DFT results

The neutral carbon interstitial (C_{i}) in AuCu14Zn (Amm2) (48-site supercell) was studied in r2SCAN+SOC, where its density of electronic states g(E) within roughly 0.4 eV on either side of the Fermi level equals 0.286 states/eV per atom.